DFT results

triclinic C6H4Cl5NSTe2 [P-1]; r2SCAN+rVV10; Cl 3p PDOS per atom integrated over occupied states 5.4; centroid of the occupied Cl 3p PDOS (E_VBM = 0) -2.05 eV
monoclinic C20H14Te2 [C2/c]; r2SCAN + SOC; spin splitting of the valence band 0.00 meV; spin-splitting coefficient α_VB 0.00 eV Å; spin splitting Δ_CB 0.00 meV; k-linear conduction-band spin-splitting coefficient 0.00 eV Å
orthorhombic TaFeB3 [Cmcm]; r²SCAN; Ta 5d PDOS per atom integrated over occupied states 4.0; centroid of the occupied Ta 5d PDOS (E_F = 0) -5.03 eV; Fe 3d PDOS per atom integrated over occupied states 6.8; centroid of the occupied Fe 3d PDOS (E_F = 0) -2.72 eV; B 2p PDOS per atom integrated over occupied states 2.6; centroid of the occupied B 2p PDOS (E_F = 0) -6.13 eV
orthorhombic GdAuOS [P2221]; r²SCAN; abs(m_spin) on Gd (SOC) 6.83 μ_B
monoclinic Y4PdGa [C2/c]; r²SCAN; formation enthalpy -0.49 eV atom⁻¹
orthorhombic Ni2CrS4 [Imma]; r²SCAN; net magnetization 0.30 Bohr magnetons per atom
cubic Sr4P2Se [Fd-3m]; r2SCAN+rVV10; bulk modulus divided by modulus of rigidity 3.96; longitudinal elastic wave velocity (v_l) 3.83 km s⁻¹; sound velocity v_T (shear mode) 1.67 km s⁻¹; Debye velocity 1.88 km s⁻¹; T_Debye 168 K; minimum lattice thermal conductivity κ_min 0.36 W/m·K
trigonal Fr2GeF6 [P-3m1]; r2SCAN shifted to the HSE06 gap + SOC; ordinary refractive index at 589 nm 1.53; refractive index n_c at 589 nm 1.52
tetragonal SrHCl [P4/nmm]; r2SCAN + SOC; spin splitting of the valence band 0.00 meV; spin-splitting coefficient α_VB 0.00 eV Å; spin splitting Δ_CB 0.00 meV; k-linear conduction-band spin-splitting coefficient 0.00 eV Å
Ho2HfS5 [Pnma]; r²SCAN; average Bader charge of Ho 1.97 e; average Bader charge of Hf 2.25 e; average Bader charge of S -1.24 e
TiSn2Se6 [C2/m]; HSE; calculated electronic band gap 0.57 eV
monoclinic YAgSnS3 [P21/m]; HSE; calculated electronic band gap 1.88 eV
eta-Ta2N3; r²SCAN; Ta 5d PDOS per atom integrated over occupied states 2.8; centroid of the occupied Ta 5d PDOS (E_F = 0) -5.03 eV; N 2p PDOS per atom integrated over occupied states 4.1; centroid of the occupied N 2p PDOS (E_F = 0) -4.80 eV
tetragonal Y2ScPt7P3 [I-4m2]; r²SCAN; single-crystal elastic constant C11 261 GPa; single-crystal elastic constant C12 121 GPa; single-crystal elastic constant C13 143 GPa; single-crystal elastic constant C33 274 GPa; single-crystal elastic constant C44 54.0 GPa; single-crystal elastic constant C66 42.0 GPa
tetragonal Ti2WRh [P4/mmm]; r²SCAN; shear elastic modulus 79.6 GPa; E 212 GPa; Poisson ratio (ν) 0.33; D_calc 10.4 g/cc; bulk modulus 207 GPa; universal anisotropy index A^U 0.23
PbRh2(SeO3)4 [P1]; r²SCAN; energy above the convex hull 0.0 meV/atom; E_coh 3.97 eV atom⁻¹; D_calc 5.72 g/cc; formation energy E_f calculated with spin–orbit coupling (SOC) -0.903 eV atom⁻¹
monoclinic K2OsO4 [C2/m]; r²SCAN; effective mass of holes at 5° to the c-axis 9.5 m_0
C22H28I2N4O2PtS2 [P-1]; r2SCAN+rVV10; effective mass m_n* for electrons 8° away from [1−10] 3.4 m_0; effective mass m_n* for electrons 14° away from [110] 13 m_0; electron m* at 5° relative to the a–b plane normal 28 m_0
trigonal Al2MoF9 [P-3m1]; r2SCAN+U; density-of-states mass of conduction electrons 4.6 m_0; electron effective density of states (Nc) at 300 K 2.5e+20 cm⁻³; gap to the next-higher conduction band in the same spin channel 0.02 eV; m_h 12 m_0; hole density-of-states effective mass 13 m_0; N_V (300 K) 1.2e+21 cm⁻³
monoclinic Sn3Te2S [C2/c]; r2SCAN+rVV10; density of states at the Fermi level 0.002 per eV per atom
monoclinic Sn2P5O15 [Pc]; r²SCAN; mean Bader basin volume V_Bader of Sn 18.2 Å^3; mean Bader basin volume V_Bader of P 2.9 Å^3; mean Bader basin volume V_Bader of O 16.5 Å^3
rhombohedral Ta3Fe8Pt [R3m]; r²SCAN; electronic density of states N(E_F) with SO coupling 0.72 per eV per atom; E_coh (SOC) 5.53 eV atom⁻¹
rhombohedral FrIF2 [R-3m]; r²SCAN; formation enthalpy -1.97 eV atom⁻¹
orthorhombic YB3O6 [Ibam]; r²SCAN; hole effective mass along c 1.1 m_0; effective hole mass parallel to a 5.8 m_0; b-axis hole effective mass 6.6 m_0
tetragonal Ba6ZnAl [I4/mmm]; r²SCAN; volume scaling exponent of the magnetic moment 1.83; bulk modulus 12.0 GPa
monoclinic Tl3CeY2S6 [C2/m]; r2SCAN+rVV10; energy offset ΔE to the next same-spin valence band 0.95 eV; absolute energy difference between the majority- and minority-spin VBMs 0.92 eV
monoclinic La4Ni2Cu5 [P2/m]; r²SCAN; volume 21.1 A^3/atom
tetragonal HfZrMoAu [P4mm]; r²SCAN; average Bader charge of Hf 1.30 e; average Bader charge of Zr 1.32 e; average Bader charge of Mo -1.11 e; average Bader charge of Au -1.51 e
monoclinic Li2Nb4O11 [C2/c]; r²SCAN; single-crystal elastic constant C46 -7.7 GPa
orthorhombic BiScO3 [Pcca]; r2SCAN + SOC; spin splitting of the valence band 0.00 meV; spin-splitting coefficient α_VB 0.00 eV Å; spin splitting Δ_CB 0.00 meV; k-linear conduction-band spin-splitting coefficient 0.00 eV Å
hexagonal Ti6BP2 [P-62m]; r²SCAN; worst-axis resistivity scaling figure of merit ρ_0 × λ 77.1 ×10⁻¹⁶ Ω m²
monoclinic Ba2CuAlF9 [P21]; r²SCAN; density-of-states mass of conduction electrons 11 m_0; electron effective density of states (Nc) at 300 K 9e+20 cm⁻³; gap to the next-higher conduction band in the same spin channel 0.00 eV; separation between the spin-up and spin-down conduction band minima 4.00 eV; m_h 17 m_0; hole density-of-states effective mass 7.8 m_0